Computed values

HSE gives the point defect Zr<sub>i</sub> in diamond cubic silicon (space group Fd-3m) (charge state 0, S = 1, approximately C_3v symmetry) (remark: the ground state is unsure; not fully relaxed) a net spin on all the Si atoms of 1.42 electrons and a net spin on all the Zr atoms of 0.58 electrons.